## LaBr$_2$, Cl incorporated on the Br sublattice in a sheet, 1-in-24 replacement
DFT-r2SCAN results
remark: doubtful: the cells may differ in a second way, such as a distortion that only some of them made, so their differences needn't come from the stated change
lattice parameter along the a axis: 4.133 angstrom
thickness excluding van der Waals radii: 3.857 angstrom
average nearest-neighbor distance at the 3-coordinate dopant site: 2.896 angstrom
relative change in area per atom: -0.055 %

## VCuAu (space group #40)
PET-OMat-S (machine-learned potential) results
B$_0$: 119 GPa

## Hf$_6$PtBi (space group #200), neutral Bi vacancy, calculated in a cell of 32 atoms
revTPSS results
mean density of states in a window of roughly ±0.4 eV centred on E$_F$: 0.972 states/eV per atom

## Ag2HgBr4 (space group I-42m), (101) surface, 16.1 Å film
TASK results
E$_{vac}$ − E$_{CBM}$: 4.53 eV

## UMnO$_4$ (space group #74), neutral Mn vacancy, calculated in a cell of 24 atoms
DFT-PBEsol results
M$_{tot}$ per cell: 13 μ_B
highest spin moment of any atom: 3.801 μ_B

## zinc-blende ZnPo, (110) slab, 11.1 Å thick
r2SCAN+D3(BJ)-ATM+SOC results
remark: doubtful: it includes the strain energy of another functional's geometry
surface energy γ: 0.34 J m-2

## In$_2$GaSb$_3$ (space group #44)
DFT-PBEsol results
B$_0$: 45 GPa

## CdHgZn$_2$Te$_4$ (space group #38), neutral Cd vacancy, calculated in a cell of 32 atoms
DFT-PBEsol results
remark: doubtful
M$_{tot}$ per cell: 0.287 μ_B
highest spin moment of any atom: 0.038 μ_B